First-principles data

DFT (r2SCAN) run on Au6In in #123, on the lattice of Au6Ag finished: mean nearest-neighbor separation = 2.795 Å, mean In-site bond distance (CN = 12) = 2.915 Å
DFT (r2SCAN) run on ZrRu3B in #221, on the lattice of TaRu3B finished: mean nearest-neighbor separation = 2.189 Å, mean Zr-site bond distance (CN = 12) = 2.858 Å
DFT (r2SCAN) run on PdNiCuSi in #119, on the lattice of PdNiCuGa finished: mean nearest-neighbor separation = 2.566 Å, mean Si-site bond distance (CN = 12) = 2.618 Å
DFT (r2SCAN) run on Mg3Y6Cu2Ni in #65, +1% biaxial strain in the (010) plane, other dimensions held finished: mean nearest-neighbor separation = 3.060 Å, minimum first-shell distance around Ni = 2.928 Å, maximum first-shell Ni–neighbour separation r_max = 2.973 Å
DFT (r2SCAN) run on Cu2MgSiS4 in #121, on the lattice of Cu2CdSiS4 finished: mean nearest-neighbor separation = 2.238 Å, mean Mg-site bond distance (CN = 4) = 2.488 Å
DFT (r2SCAN) run on LaCd5 in #191, on the lattice of LaAg5 finished: mean nearest-neighbor separation = 2.890 Å, Cd-site bond distance averaged over the first neighbor shell = 2.830 Å
DFT (r2SCAN) run on ZrHgTe2 in #166, on the lattice of ZrHgSe2 finished: mean nearest-neighbor separation = 3.027 Å, mean Te-site bond distance (CN = 3) = 2.870 Å
DFT (r2SCAN) run on Ta4N3 in #139, +2.4% uniaxial strain along [001], other dimensions held finished: mean nearest-neighbor separation = 2.194 Å, minimum first-shell distance around Ta = 2.190 Å, maximum first-shell Ta–neighbour separation r_max = 2.365 Å
DFT (r2SCAN) run on Ag2Rh5 in #139, +3% uniaxial strain along [001], other dimensions held finished: mean nearest-neighbor separation = 2.684 Å, minimum first-shell distance around Ag = 2.720 Å, maximum first-shell Ag–neighbour separation r_max = 3.036 Å
DFT (r2SCAN) run on Lu3ScB8 in P6/mmm, +2% biaxial strain in the (11-20) plane, other dimensions held finished: mean nearest-neighbor separation = 2.109 Å, minimum first-shell distance around B = 1.836 Å, maximum first-shell B–neighbour separation r_max = 1.926 Å
r2SCAN+D3(BJ) run on GaSeF in C2/m (remark: doubtful) finished: mean nearest-neighbor separation = 2.023 Å, a-axis lattice constant = 12.57 Å, Ga-site bond distance averaged over the first neighbor shell = 1.811 Å
DFT (r2SCAN) run on wurtzite InAs in P63mc, +1.6% uniaxial strain along [0001], other dimensions held finished: mean nearest-neighbor separation = 2.653 Å, minimum first-shell distance around As = 2.653 Å, maximum first-shell As–neighbour separation r_max = 2.677 Å
DFT (r2SCAN) run on n = 2 Ruddlesden–Popper Sr3Ti2O7, +2.25% shear strain between [100] and [001] finished: mean nearest-neighbor separation = 2.105 Å, minimum first-shell distance around O = 1.939 Å, maximum first-shell O–neighbour separation r_max = 1.985 Å
hybrid DFT (HSE06) run on Pb2Ge2SeSTe2 in #6 (remark: doubtful: the cells may differ in a second way, such as a distortion that only some of them made, so their differences needn't come from the stated change) finished: mean nearest-neighbor separation = 2.727 Å
DFT (r2SCAN) run on Ga2AlP2As in P3m1, +3.6% biaxial strain in the (0001) plane, other dimensions held finished: mean nearest-neighbor separation = 2.412 Å, minimum first-shell distance around Al = 2.386 Å, maximum first-shell Al–neighbour separation r_max = 2.478 Å
DFT (r2SCAN) run on Mo3Sn in Pm-3n, on the lattice of Mo3Al finished: mean nearest-neighbor separation = 2.546 Å, mean Sn-site bond distance (CN = 12) = 2.765 Å
DFT (r2SCAN) run on BaScCu2Ge2 in #164, on the lattice of BaYCu2Ge2 finished: mean nearest-neighbor separation = 2.745 Å, mean Sc-site bond distance (CN = 12) = 2.878 Å
DFT (r2SCAN) run on LaScAs in P4/nmm, on the lattice of SrScAs finished: mean nearest-neighbor separation = 2.975 Å, mean La-site bond distance (CN = 4) = 3.229 Å
DFT (r2SCAN) run on CuHg2GaSe4 in #82, +0.75% shear strain between [110] and [001] finished: mean nearest-neighbor separation = 2.478 Å, minimum first-shell distance around Ga = 2.432 Å, maximum first-shell Ga–neighbour separation r_max = 2.436 Å
DFT (r2SCAN) run on Nb5Zn in P-62m, on the lattice of Zr5Zn finished: mean nearest-neighbor separation = 3.097 Å, mean Nb-site bond distance (CN = 12) = 3.134 Å
DFT (r2SCAN) run on Rh2O3(II)-type In2O3, +4.5% biaxial strain in the (001) plane, other dimensions held finished: mean nearest-neighbor separation = 2.194 Å, minimum first-shell distance around O = 2.170 Å, maximum first-shell O–neighbour separation r_max = 2.395 Å
r2SCAN+D3(BJ) run on SiP in #164, +2% biaxial strain in the (0001) plane, other dimensions held finished: mean nearest-neighbor separation = 2.281 Å, minimum first-shell distance around P = 2.281 Å, maximum first-shell P–neighbour separation r_max = 2.281 Å
DFT (r2SCAN) run on Pb3PtS7Te in #160, on the lattice of Sn3PtS7Te finished: mean nearest-neighbor separation = 2.504 Å, mean Pb-site bond distance (CN = 6) = 2.883 Å
hybrid DFT (HSE06) run on Fr2Ag3Cl5 in #12, on the lattice of Fr2Na3Cl5 finished: mean nearest-neighbor separation = 2.838 Å, Ag-site bond distance averaged over the first neighbor shell = 2.861 Å
DFT (r2SCAN) run on Hf2V4CN5 in P3m1, on the lattice of Hf2Ti4CN5 finished: mean nearest-neighbor separation = 2.143 Å, mean V-site bond distance (CN = 6) = 2.142 Å
DFT (r2SCAN) run on LiInTe2 in #166, on the lattice of LiLuTe2 finished: mean nearest-neighbor separation = 3.018 Å, mean In-site bond distance (CN = 6) = 3.002 Å
DFT (r2SCAN) run on HfTaB4 in #47, on the lattice of HfZrB4 finished: mean nearest-neighbor separation = 2.048 Å, mean Ta-site bond distance (CN = 12) = 2.524 Å
DFT (r2SCAN) run on Sn6S2SeTe3 in #12, on the lattice of Pb6S2SeTe3 finished: mean nearest-neighbor separation = 2.919 Å, mean Sn-site bond distance (CN = 6) = 3.150 Å
DFT (r2SCAN) run on LuCoH6 in #166, on the lattice of LaCoH6 finished: mean nearest-neighbor separation = 1.644 Å, mean Lu-site bond distance (CN = 12) = 2.491 Å
DFT (r2SCAN) run on RuSi in #62, on the lattice of PtSi finished: mean nearest-neighbor separation = 2.461 Å, mean Ru-site bond distance (CN = 10) = 2.681 Å
DFT (r2SCAN) run on LiCdInSe3 in Cm, +2.4% biaxial strain in the (001) plane, other dimensions held finished: mean nearest-neighbor separation = 2.605 Å, minimum first-shell distance around Se = 2.563 Å, maximum first-shell Se–neighbour separation r_max = 2.724 Å
DFT (r2SCAN) run on antifluorite Li2O, +2.25% shear strain between [001] and [110] finished: mean nearest-neighbor separation = 1.960 Å, minimum first-shell distance around O = 1.960 Å, maximum first-shell O–neighbour separation r_max = 2.001 Å